First-principles data

Calculations on Sr3PtO4 (space group I4/mmm, #139) with HSE06 yield a volume of 15.7 Å³/atom.